{"formula": "GeSi3", "sg": "Pmmn", "case": "(001) surface, 21.9 Å film, hydrogen-capped", "xc": "WC", "theoretical direct band gap [eV]": 0.682}